Relaxed structures from a DFT study of P on C's site at the Si core of the 90° Shockley partial in SiC (F-43m)

They can include metastable forms and reference structures, such as a clean host or a free molecule. Learned potentials proposed many of the starting structures, and made any amorphous part.

The defect in the dipole's cell (C287PSi288, charge -1), relaxed in r2SCAN:
576
Lattice="15.0888 -15.1411 0.0158 16.9147 15.1411 -0.0209 0 0 12.3218" pbc="T T T"
Si 17.456 -12.283 0.013
C 12.053 -10.419 0.011
C 17.393 -10.396 0.008
Si 13.833 -9.777 0.01
C 8.441 -7.893 0.016
C 13.819 -7.884 0.007
Si 15.603 -7.25 0.006
C 15.639 -5.363 0.005
C 20.922 -5.376 0.005
Si 22.695 -4.781 0.021
Si 6.597 -4.709 0.012
Si 17.424 -4.728 0.003
C 22.75 -2.898 0.023
C 27.843 -2.916 0.007
C 6.519 -2.81 0.008
C 12.189 -2.823 0.002
Si 2.87 -2.199 0.012
Si 14.034 -2.196 0.001
C 2.618 -0.309 0.037
Si 0.809 0.322 0.007
Si 6.041 0.364 0.007
C 16.294 2.217 -0.005
C 27.267 2.155 0.006
Si 18.09 2.845 -0.007
Si 29.042 2.829 -0.005
Si 12.851 2.909 -0.006
C 18.161 4.737 0
C 23.55 4.678 0.029
C 12.877 4.773 0.003
Si 25.351 5.324 0.005
Si 14.641 5.381 0.001
Si 19.954 5.353 0.005
C 9.34 7.249 -0.005
C 14.639 7.26 0.005
C 19.968 7.253 0.003
Si 11.106 7.856 0.018
Si 16.404 7.889 0
Si 21.756 7.881 0.008
C 11.08 9.718 0.047
C 16.362 9.777 -0.004
C 21.727 9.786 -0.003
Si 12.826 10.356 0.005
Si 18.126 10.407 -0.007
C 18.027 12.298 -0.014
Si 14.468 12.907 -0.017
Si 10.971 0.507 0.098
Si 23.542 2.753 0.065
Si 24.519 -2.322 0.171
C 25.056 -0.5 0.606
Si 8.82 0.596 0.909
C 26.59 -0.495 1.317
C 9.381 -2.793 1.443
C 8.464 2.35 1.436
C 13.052 -12.937 1.548
C 14.736 -10.406 1.549
C 20.031 -10.364 1.53
Si 16.502 -9.768 1.548
C 11.127 -7.896 1.547
C 16.487 -7.883 1.546
C 21.773 -7.875 1.537
Si 12.924 -7.254 1.549
Si 23.545 -7.287 1.549
Si 18.256 -7.244 1.543
C 12.96 -5.354 1.548
C 18.287 -5.366 1.543
C 7.537 -5.327 1.548
Si 9.363 -4.71 1.502
Si 14.765 -4.726 1.544
Si 20.059 -4.747 1.545
C 20.146 -2.865 1.538
C 14.877 -2.836 1.545
Si 11.332 -2.151 1.527
Si 16.693 -2.199 1.539
C 22.173 -0.381 1.49
C 16.949 -0.314 1.522
Si 13.552 0.34 1.544
Si 18.767 0.315 1.495
Si 30.171 0.312 1.512
C 3.263 2.227 1.535
C 13.67 2.234 1.537
C 18.969 2.202 1.527
Si 20.797 2.803 1.533
Si 4.982 2.909 1.515
Si 15.448 2.858 1.537
Si 10.227 2.967 1.513
C 15.507 4.745 1.541
C 20.849 4.707 1.543
C 26.243 4.66 1.54
C 10.229 4.809 1.534
Si 6.695 5.412 1.505
Si 12.003 5.392 1.542
Si 17.284 5.37 1.54
C 17.293 7.262 1.54
Si 13.753 7.877 1.546
Si 19.071 7.887 1.541
C 13.714 9.753 1.548
C 19.036 9.785 1.536
Si 15.462 10.396 1.537
Si 20.814 10.418 1.535
C 15.369 12.281 1.525
Si 17.106 12.93 1.525
C 16.886 14.821 1.52
Si 14.812 -12.294 1.551
Si 11.129 -9.809 1.552
Si 7.539 -7.254 1.558
C 23.539 -5.441 1.558
Si 25.289 -4.835 1.625
C 3.817 -2.82 1.556
Si 21.919 -2.268 1.553
Si 26.962 -2.329 1.555
Si 5.599 -2.166 1.566
C 5.36 -0.267 1.623
C 11.802 -0.28 1.557
Si 3.485 0.341 1.568
Si 26.266 2.724 1.553
Si 22.653 5.32 1.568
C 22.662 7.239 1.55
C 11.992 7.252 1.555
C 25.261 -2.994 1.715
C 24.384 2.105 1.657
Si 23.918 0.232 1.869
P 9.07 -0.326 2.871
Si 8.477 -2.404 3.049
C 29.277 -0.337 3.012
Si 21.34 0.27 3.019
Si 27.399 0.264 2.964
Si 7.584 2.954 3.006
C 7.584 4.806 3.036
C 15.715 -12.927 3.09
Si 17.464 -12.285 3.093
C 12.049 -10.426 3.09
C 17.395 -10.402 3.087
Si 13.83 -9.781 3.088
Si 19.147 -9.755 3.08
C 8.439 -7.898 3.098
C 13.819 -7.889 3.086
C 19.128 -7.885 3.082
Si 15.601 -7.252 3.085
Si 20.891 -7.267 3.079
Si 10.235 -7.244 3.086
C 15.639 -5.364 3.083
C 20.899 -5.412 3.084
C 10.253 -5.322 3.075
Si 22.664 -4.841 3.091
Si 6.618 -4.708 3.098
Si 12.073 -4.708 3.086
Si 17.424 -4.729 3.081
C 22.673 -3.017 3.089
C 27.846 -2.902 3.102
C 6.578 -2.762 3.101
C 12.157 -2.804 3.092
C 17.532 -2.845 3.078
Si 2.862 -2.204 3.091
Si 14.028 -2.187 3.087
Si 19.32 -2.219 3.076
C 2.624 -0.311 3.088
C 14.321 -0.308 3.105
C 19.55 -0.332 3.055
Si 0.82 0.323 3.071
Si 16.122 0.324 3.082
Si 11.102 0.441 3.094
C 16.299 2.216 3.076
C 21.662 2.156 3.096
C 27.243 2.16 3.065
C 11.052 2.296 3.062
C 5.828 2.351 3.066
Si 18.096 2.842 3.072
Si 29.03 2.818 3.061
Si 12.834 2.887 3.076
C 18.164 4.735 3.078
C 23.546 4.675 3.13
C 12.865 4.759 3.082
Si 25.35 5.319 3.087
Si 9.349 5.407 3.071
Si 14.637 5.375 3.081
Si 19.957 5.351 3.083
C 9.339 7.258 3.081
C 14.635 7.254 3.085
C 19.97 7.254 3.081
Si 11.109 7.852 3.101
Si 16.401 7.885 3.081
Si 21.76 7.879 3.087
C 11.089 9.703 3.129
C 16.359 9.773 3.077
C 21.738 9.795 3.078
Si 12.826 10.36 3.094
Si 18.122 10.404 3.075
C 18.022 12.295 3.066
Si 14.463 12.917 3.056
Si 6.007 0.504 3.237
Si 23.531 2.754 3.186
Si 24.353 -2.346 3.268
C 23.846 -0.515 3.731
C 22.307 -0.501 4.404
C 26.734 -0.382 4.548
Si 8.017 0.609 4.452
C 13.037 -12.94 4.623
Si 14.805 -12.299 4.628
C 14.732 -10.41 4.629
C 20.031 -10.362 4.629
Si 11.147 -9.786 4.632
Si 16.5 -9.771 4.626
C 11.137 -7.883 4.626
C 16.484 -7.886 4.625
C 21.776 -7.875 4.619
Si 7.539 -7.255 4.642
Si 23.545 -7.278 4.636
Si 12.929 -7.248 4.624
Si 18.252 -7.249 4.622
C 12.964 -5.353 4.621
C 18.282 -5.373 4.622
C 23.541 -5.425 4.644
C 7.538 -5.33 4.639
Si 20.053 -4.76 4.621
Si 9.362 -4.711 4.64
Si 14.768 -4.726 4.624
C 20.132 -2.889 4.619
C 3.793 -2.844 4.629
C 9.382 -2.79 4.648
C 14.882 -2.84 4.621
Si 21.901 -2.325 4.611
Si 26.957 -2.272 4.632
Si 5.554 -2.173 4.644
Si 11.296 -2.154 4.646
Si 16.695 -2.199 4.617
C 16.95 -0.315 4.62
Si 3.411 0.329 4.649
Si 18.747 0.318 4.603
Si 30.15 0.309 4.571
C 3.256 2.226 4.623
C 13.659 2.232 4.621
C 18.957 2.207 4.616
C 8.439 2.382 4.574
Si 20.778 2.818 4.621
Si 26.337 2.803 4.638
Si 4.979 2.913 4.621
Si 10.214 2.923 4.61
Si 15.444 2.852 4.618
C 15.504 4.741 4.621
C 20.842 4.717 4.628
C 26.278 4.704 4.623
C 10.222 4.782 4.609
Si 6.699 5.408 4.592
Si 11.995 5.38 4.626
Si 17.283 5.365 4.619
C 11.99 7.243 4.638
C 22.66 7.246 4.632
C 17.29 7.257 4.621
Si 13.752 7.871 4.627
Si 19.069 7.88 4.621
C 13.715 9.745 4.628
C 19.03 9.775 4.616
Si 15.461 10.396 4.616
Si 20.805 10.405 4.618
C 15.367 12.286 4.603
Si 17.106 12.93 4.603
C 16.886 14.823 4.584
Si 25.298 -4.824 4.684
C 25.276 -2.973 4.74
C 5.155 -0.301 4.691
C 11.635 -0.262 4.704
Si 13.49 0.347 4.652
C 24.557 2.138 4.742
Si 22.646 5.331 4.65
Si 24.987 0.258 4.954
Si 21.513 0.26 6.049
Si 8.313 -2.155 6.117
C 7.783 -0.289 6.053
C 19.641 -0.336 6.101
C 29.359 -0.34 6.127
Si 27.565 0.263 6.082
C 21.693 2.158 6.138
C 5.873 2.258 6.149
Si 7.582 2.969 6.127
C 7.575 4.813 6.136
Si 9.348 5.399 6.15
C 18.023 12.296 6.149
Si 14.467 12.907 6.144
C 15.706 -12.927 6.171
Si 17.454 -12.283 6.172
C 12.053 -10.419 6.172
C 17.393 -10.397 6.167
Si 13.833 -9.777 6.17
Si 19.144 -9.737 6.161
C 8.441 -7.894 6.182
C 13.819 -7.884 6.167
C 19.133 -7.866 6.162
Si 10.24 -7.256 6.171
Si 15.603 -7.25 6.166
Si 20.901 -7.247 6.16
C 15.639 -5.363 6.164
C 20.923 -5.377 6.165
C 10.271 -5.35 6.163
Si 22.695 -4.781 6.182
Si 6.595 -4.711 6.177
Si 12.088 -4.717 6.162
Si 17.425 -4.729 6.162
C 22.75 -2.898 6.184
C 27.843 -2.916 6.169
C 6.515 -2.813 6.175
C 12.189 -2.825 6.157
C 17.534 -2.842 6.159
Si 2.864 -2.202 6.177
Si 14.033 -2.198 6.161
Si 19.332 -2.215 6.151
C 2.605 -0.311 6.195
C 14.319 -0.313 6.169
Si 0.803 0.321 6.166
Si 16.113 0.327 6.153
Si 6.01 0.356 6.209
C 16.292 2.216 6.159
C 27.267 2.155 6.167
C 11.082 2.347 6.154
Si 18.089 2.844 6.155
Si 23.543 2.753 6.227
Si 29.041 2.828 6.155
Si 12.84 2.901 6.16
C 18.16 4.736 6.162
C 23.55 4.677 6.191
C 12.872 4.768 6.165
Si 25.351 5.324 6.168
Si 14.638 5.378 6.163
Si 19.953 5.352 6.166
C 9.339 7.25 6.158
C 14.638 7.257 6.167
C 19.967 7.252 6.164
Si 11.105 7.856 6.18
Si 16.402 7.887 6.161
Si 21.755 7.879 6.17
C 11.08 9.718 6.208
C 16.36 9.775 6.158
C 21.726 9.783 6.16
Si 12.826 10.356 6.167
Si 18.123 10.405 6.156
Si 24.519 -2.322 6.332
Si 10.926 0.496 6.292
C 25.057 -0.5 6.767
Si 8.829 0.509 7.349
C 26.591 -0.495 7.478
C 9.406 -2.743 7.617
C 8.455 2.327 7.633
C 13.051 -12.937 7.708
Si 14.81 -12.294 7.712
C 14.736 -10.406 7.709
C 20.027 -10.361 7.691
Si 11.13 -9.809 7.714
Si 16.502 -9.767 7.708
C 11.13 -7.896 7.711
C 16.487 -7.883 7.705
C 21.771 -7.871 7.7
Si 12.926 -7.254 7.71
Si 23.543 -7.286 7.711
Si 7.544 -7.239 7.722
Si 18.255 -7.244 7.703
C 12.962 -5.354 7.708
C 18.287 -5.366 7.702
C 23.539 -5.441 7.719
C 7.547 -5.305 7.712
Si 9.366 -4.673 7.677
Si 14.768 -4.727 7.704
Si 20.059 -4.746 7.705
C 20.146 -2.865 7.699
C 3.815 -2.818 7.72
C 14.878 -2.838 7.706
Si 21.919 -2.268 7.713
Si 26.962 -2.329 7.716
Si 5.597 -2.151 7.738
Si 16.694 -2.2 7.699
Si 11.339 -2.15 7.682
C 22.174 -0.38 7.65
C 11.769 -0.294 7.744
C 16.951 -0.316 7.686
Si 3.457 0.342 7.731
Si 13.518 0.331 7.718
Si 18.769 0.314 7.657
Si 30.169 0.311 7.673
C 3.254 2.23 7.696
C 13.659 2.224 7.7
C 18.97 2.203 7.689
Si 26.267 2.725 7.715
Si 20.798 2.805 7.694
Si 4.973 2.912 7.68
Si 15.438 2.852 7.699
Si 10.211 2.953 7.687
C 15.502 4.74 7.702
C 20.851 4.71 7.704
C 26.245 4.661 7.702
C 10.223 4.801 7.698
Si 22.655 5.325 7.73
Si 6.691 5.418 7.673
Si 11.996 5.384 7.704
Si 17.281 5.368 7.702
C 11.99 7.247 7.717
C 22.667 7.248 7.712
C 17.292 7.261 7.702
Si 13.75 7.874 7.708
Si 19.072 7.888 7.702
C 13.712 9.751 7.71
C 19.038 9.785 7.698
Si 15.46 10.394 7.698
Si 20.817 10.424 7.699
C 15.367 12.28 7.686
Si 17.104 12.929 7.687
C 16.882 14.821 7.681
Si 25.288 -4.835 7.786
C 5.295 -0.263 7.787
C 24.385 2.106 7.818
C 25.261 -2.994 7.876
Si 23.919 0.233 8.03
C 9.117 -0.279 9.053
Si 27.4 0.264 9.125
C 17.392 -10.4 9.248
Si 13.831 -9.781 9.249
Si 19.144 -9.753 9.242
C 13.821 -7.888 9.248
C 19.127 -7.883 9.243
Si 15.603 -7.253 9.246
Si 20.888 -7.262 9.24
Si 10.238 -7.236 9.247
C 15.64 -5.365 9.244
C 20.898 -5.408 9.245
C 10.257 -5.31 9.234
Si 12.079 -4.706 9.247
Si 17.425 -4.729 9.243
C 22.673 -3.016 9.25
C 17.533 -2.846 9.239
Si 14.029 -2.189 9.248
Si 19.321 -2.219 9.237
Si 8.605 -2.111 9.187
C 19.553 -0.332 9.216
C 29.277 -0.337 9.174
Si 0.812 0.323 9.235
Si 16.119 0.323 9.242
Si 21.342 0.271 9.179
Si 10.892 0.353 9.247
C 11.026 2.244 9.219
C 16.297 2.215 9.236
C 27.243 2.16 9.227
C 5.818 2.36 9.227
Si 18.096 2.842 9.233
Si 29.031 2.817 9.223
Si 12.805 2.857 9.235
Si 7.576 2.959 9.174
C 12.853 4.739 9.243
C 18.166 4.738 9.239
C 7.578 4.811 9.203
Si 25.352 5.324 9.249
Si 9.344 5.405 9.233
Si 14.627 5.365 9.242
Si 19.961 5.357 9.243
C 14.631 7.247 9.246
C 9.337 7.257 9.242
C 19.978 7.265 9.242
Si 16.398 7.882 9.242
Si 21.772 7.9 9.247
C 16.358 9.771 9.238
C 21.761 9.827 9.238
Si 18.122 10.404 9.236
C 18.02 12.294 9.227
Si 14.462 12.916 9.218
C 15.711 -12.926 9.251
Si 17.458 -12.282 9.255
C 12.05 -10.427 9.251
C 8.442 -7.889 9.259
Si 22.664 -4.84 9.252
Si 6.652 -4.642 9.257
C 27.846 -2.903 9.264
C 12.163 -2.806 9.253
C 6.642 -2.669 9.256
Si 2.859 -2.2 9.253
C 2.608 -0.308 9.254
C 14.316 -0.31 9.264
C 21.664 2.158 9.257
Si 23.533 2.757 9.347
C 23.548 4.679 9.29
Si 11.108 7.85 9.262
C 11.088 9.702 9.29
Si 12.825 10.358 9.255
Si 24.353 -2.346 9.429
Si 5.994 0.506 9.364
C 23.847 -0.514 9.892
Si 8.092 0.513 10.353
C 22.308 -0.5 10.565
C 26.734 -0.382 10.71
Si 30.149 0.309 10.734
C 8.439 2.322 10.705
Si 6.693 5.416 10.749
C 16.885 14.823 10.75
C 13.037 -12.941 10.785
Si 14.805 -12.299 10.791
C 14.732 -10.41 10.791
C 20.027 -10.357 10.79
Si 11.148 -9.786 10.791
Si 16.499 -9.77 10.789
C 11.139 -7.883 10.784
C 16.484 -7.886 10.787
C 21.773 -7.869 10.779
Si 23.544 -7.276 10.797
Si 7.544 -7.239 10.8
Si 12.931 -7.248 10.785
Si 18.252 -7.248 10.784
C 12.967 -5.353 10.783
C 18.282 -5.372 10.784
C 23.541 -5.424 10.805
C 7.548 -5.306 10.796
Si 20.053 -4.759 10.783
Si 25.298 -4.824 10.844
Si 9.366 -4.673 10.783
Si 14.77 -4.727 10.786
C 20.132 -2.888 10.781
C 3.804 -2.832 10.786
C 14.883 -2.841 10.783
C 9.405 -2.741 10.782
Si 21.901 -2.324 10.772
Si 26.957 -2.272 10.793
Si 11.302 -2.154 10.812
Si 16.696 -2.2 10.779
Si 5.571 -2.147 10.789
C 5.154 -0.279 10.838
C 11.61 -0.268 10.838
C 16.953 -0.316 10.777
Si 3.41 0.336 10.807
Si 13.469 0.343 10.795
Si 18.749 0.318 10.762
C 3.25 2.231 10.783
C 13.654 2.227 10.777
C 18.958 2.208 10.776
Si 15.439 2.85 10.776
Si 20.779 2.82 10.781
Si 26.337 2.804 10.799
Si 4.973 2.917 10.779
Si 10.204 2.908 10.751
C 15.502 4.739 10.78
C 20.844 4.721 10.788
C 26.279 4.706 10.783
C 10.218 4.772 10.767
Si 22.649 5.337 10.81
Si 11.991 5.374 10.785
Si 17.282 5.366 10.779
C 11.988 7.239 10.798
C 17.292 7.258 10.781
C 22.665 7.256 10.792
Si 13.75 7.868 10.787
Si 19.072 7.885 10.781
C 13.715 9.743 10.788
C 19.036 9.78 10.775
Si 15.461 10.396 10.777
Si 20.813 10.418 10.776
C 15.366 12.286 10.764
Si 17.106 12.931 10.765
C 25.276 -2.973 10.901
C 24.558 2.139 10.903
Si 24.987 0.259 11.115
C 7.795 -0.296 12.032
Si 8.316 -2.153 12.246
Si 21.513 0.261 12.21
Si 27.565 0.263 12.243
Si 7.581 2.965 12.244
C 15.708 -12.927 12.333
Si 19.144 -9.736 12.324
C 19.133 -7.866 12.324
Si 10.24 -7.256 12.323
Si 20.901 -7.246 12.322
C 10.271 -5.349 12.306
Si 12.087 -4.716 12.324
C 17.534 -2.842 12.321
Si 19.332 -2.215 12.313
C 14.322 -0.311 12.313
C 19.641 -0.336 12.262
C 29.359 -0.34 12.289
Si 16.115 0.328 12.307
C 21.693 2.158 12.298
C 5.875 2.262 12.304
C 11.095 2.357 12.306
C 7.577 4.81 12.281
Si 9.349 5.398 12.304
